GaAs/Cd0.0625Zn0.9375Se on GaAs(110) | HSE06+SOC (remark: this method failed a lab check: barrier for electrons) | band offset CBM(second layer) − CBM(first layer) 0.0146 eV
Ga3Zr2(011) (Fdd2) | r2SCAN meta-GGA | E_surf 1.8 J/m2
Ti3SiC2(10-12)/MgO(100) interface | r2SCAN+rVV10 | minimum atom–atom distance between film and substrate 1.96 angstrom | interfacial dipole energy 1.31 eV
Ti2AlN(0001)/KCl(100) interface, lattice match 2 | r2SCAN+rVV10 (remark: this method failed a lab check: work of separation) | ideal work of separation 0.549 J/m2
Cd2S3Zn (Imm2) | HSE06 with spin-orbit coupling where it matters, at 300 K | hole density-of-states effective mass (HSE06) 1.03 m_0
film of Ca on GaAs(001) | r2SCAN meta-GGA | interfacial energy per unit area (γ_int) -3.76 J/m2
Co2FeAl(110)/trigonal Si3N4(10-10) interface | r2SCAN+rVV10 | minimum atom–atom distance between film and substrate 1.93 angstrom | interfacial dipole energy -1.17 eV
Sc2S3(001)/Cu2O(110) interface | r2SCAN+rVV10 | minimum atom–atom distance between film and substrate 2.05 angstrom
Ba2Bi2O5(100)/BaSnF6(11-20) interface | r2SCAN+rVV10 | ideal work of separation 0.394 J/m2 | minimum atom–atom distance between film and substrate 2.03 angstrom | interfacial dipole energy -0.844 eV
MgGeAs2(100)/AlGaN2(010) [wurtzite (10-10)] interface | r2SCAN+rVV10 | ideal work of separation 1.59 J/m2 | minimum atom–atom distance between film and substrate 1.96 angstrom | interfacial dipole energy 0.652 eV
LaLu0.25Sc0.75O3/KNbO3 on KNbO3(001) | a dielectric-dependent hybrid+SOC | band offset VBM(first layer) − VBM(second layer) 0.236 eV | calculated band gap Eg of the first layer 6.03 eV | calculated band gap Eg of the second layer 2.89 eV
Rh2S3(100)/PrSF(001) heterointerface | r2SCAN+rVV10 with HSE06 band edges (remark: 4f levels left out) | band offset VBM(film) − VBM(substrate) 1.58 eV | band offset CBM(film) − CBM(substrate) 0.646 eV